First-principles data

CdMgGa<sub>4</sub>O<sub>8</sub> (F-43m, cubic), (001) plane strained biaxially by +1%
functional: GFN1-xTB (tight binding)
V/N: 11.6 Å^3/atom

ordered Ge<sub>1.5</sub>Si<sub>1.5</sub>N<sub>4</sub> (R3, rhombohedral)
functional: PET-MAD-S 1.6 (machine-learned potential)
V/N: 10.4 Å^3/atom

TiWN<sub>2</sub> (R-3m, rhombohedral), external pressure of 8 GPa
functional: PET-OMAD-S (machine-learned potential)
V/N: 9.4 Å^3/atom

CdHg<sub>5</sub>S<sub>6</sub> (Pm, monoclinic), (001) plane strained biaxially by -0.75%
functional: PET-OMat-S (machine-learned potential)
V/N: 26.6 Å^3/atom